DFT results

1. fcc Pd, (001) plane strained biaxially by -2%: r2SCAN bulk resistivity × MFP, basal plane 4.136 10⁻¹⁶ Ω m², c-axis resistivity scaling figure of merit (ρ_0λ) 4.239 10⁻¹⁶ Ω m², E(ε) − E(0) 4.977 meV per atom, average in-plane normal stress (+ tensile, − compressive) -2.769 GPa
2. HfTi2N3 (I4/mmm): r2SCAN bulk resistivity × MFP, basal plane 6.072 10⁻¹⁶ Ω m², c-axis resistivity scaling figure of merit (ρ_0λ) 23.07 10⁻¹⁶ Ω m², ν_H 0.233, polycrystalline longitudinal elastic wave velocity v_l 7.829 km/s, transverse elastic wave velocity in the polycrystal 4.620 km/s, Debye temperature Θ_D from the average sound velocity 699.5 K
3. RuMo (R-3m): PBE bulk resistivity × MFP, basal plane 4.165 10⁻¹⁶ Ω m², c-axis resistivity scaling figure of merit (ρ_0λ) 6.051 10⁻¹⁶ Ω m²
4. Y2C (R-3m), +3% uniaxial strain along [0001]: PBEsol bulk resistivity × MFP, basal plane 14.11 10⁻¹⁶ Ω m², c-axis resistivity scaling figure of merit (ρ_0λ) 38.81 10⁻¹⁶ Ω m², E(ε) − E(0) 5.582 meV per atom, applied uniaxial stress (σ > 0 for tension) 2.605 GPa
5. Hf2TaC3 (P-3m1): r2SCAN bulk resistivity × MFP, basal plane 13.42 10⁻¹⁶ Ω m², c-axis resistivity scaling figure of merit (ρ_0λ) 15.40 10⁻¹⁶ Ω m², ν_H 0.189, polycrystalline longitudinal elastic wave velocity v_l 6.535 km/s, transverse elastic wave velocity in the polycrystal 4.048 km/s, Debye temperature Θ_D from the average sound velocity 580.9 K
6. tetragonal NiZn: PBE bulk resistivity × MFP, basal plane 13.55 10⁻¹⁶ Ω m², c-axis resistivity scaling figure of merit (ρ_0λ) 6.617 10⁻¹⁶ Ω m²
7. bcc W, under biaxial strain of -3% in the (001) plane, other dimensions fixed: LDA bulk resistivity × MFP, basal plane 6.565 10⁻¹⁶ Ω m², c-axis resistivity scaling figure of merit (ρ_0λ) 6.881 10⁻¹⁶ Ω m²
8. TiWSi (P3m1): r2SCAN bulk resistivity × MFP, basal plane 26.96 10⁻¹⁶ Ω m², c-axis resistivity scaling figure of merit (ρ_0λ) 45.86 10⁻¹⁶ Ω m²
9. TaNb3 (P4/mmm), lattice fixed to that of TaMo3: PBEsol bulk resistivity × MFP, basal plane 3.865 10⁻¹⁶ Ω m², c-axis resistivity scaling figure of merit (ρ_0λ) 3.884 10⁻¹⁶ Ω m²
10. MoW2 (P-3m1): PBEsol bulk resistivity × MFP, basal plane 7.400 10⁻¹⁶ Ω m², c-axis resistivity scaling figure of merit (ρ_0λ) 7.348 10⁻¹⁶ Ω m²
11. β-Sn (I4_1/amd): PBEsol bulk resistivity × MFP, basal plane 7.764 10⁻¹⁶ Ω m², c-axis resistivity scaling figure of merit (ρ_0λ) 9.292 10⁻¹⁶ Ω m²
12. Nb (Im-3m), (001) plane strained biaxially by +1.5%: optB86b-vdW bulk resistivity × MFP, basal plane 3.934 10⁻¹⁶ Ω m², c-axis resistivity scaling figure of merit (ρ_0λ) 3.761 10⁻¹⁶ Ω m²